Simulation summary

SrNi2Pt in #166 by r2SCAN -> spectral width of the hyperbolic regime 0.21 eV, mean imaginary part of the interband dielectric function from 800 to 2500 nm 36
La2SbS5 in #55 by r2SCAN -> spectral width of the hyperbolic regime 0.27 eV, mean imaginary part of the interband dielectric function from 800 to 2500 nm 1.8
Mg5AgIn2 in Imm2 by r2SCAN -> spectral width of the hyperbolic regime 0.00 eV, mean imaginary part of the interband dielectric function from 800 to 2500 nm 71
RbCo2As2 in #139 by r2SCAN -> spectral width of the hyperbolic regime 0.05 eV, mean imaginary part of the interband dielectric function from 800 to 2500 nm 10
Tb3Tl5 in #63 by r2SCAN -> spectral width of the hyperbolic regime 0.00 eV, mean imaginary part of the interband dielectric function from 800 to 2500 nm 44
SrCo3Ge2 in #194 by r2SCAN -> spectral width of the hyperbolic regime 0.06 eV, mean imaginary part of the interband dielectric function from 800 to 2500 nm 34
PdAu2Zn6 in Immm by r2SCAN -> spectral width of the hyperbolic regime 0.00 eV, mean imaginary part of the interband dielectric function from 800 to 2500 nm 39
HfZr2TiO in #123 by r2SCAN -> spectral width of the hyperbolic regime 0.00 eV, mean imaginary part of the interband dielectric function from 800 to 2500 nm 30